Q: What does harmonic phonons (r²SCAN+U, with PBEsol+U's Born charges) give for tetragonal USr₂NaF₈ (I4/mmm, tetragonal)?
A: The single-axis r.m.s. atomic displacement √⟨u²⟩ of F at T = 298 K (r2SCAN with Hubbard U) is 0.109 Å and the normalized first moment of the F-projected phonon density of states (r2SCAN+U) is 249.5 cm^-1.